Calculated properties

CrInSr$_{3}$O$_{6}$ (space group R-3c); r2SCAN+U; average on-site plus induced spin moment μ$_{s}$ per Cr: 3 μ_B
Rh$_{2}$Sr$_{3}$O$_{7}$ (space group I4/mmm); r²SCAN; average on-site plus induced spin moment μ$_{s}$ per Rh: 1.08 μ_B
double perovskite TaCrCa$_{2}$O$_{6}$; r2SCAN+U; average on-site plus induced spin moment μ$_{s}$ per Cr: 3 μ_B
FeHfSbO6 (space group P42nm); r2SCAN+U; average on-site plus induced spin moment μ$_{s}$ per Fe: 5 μ_B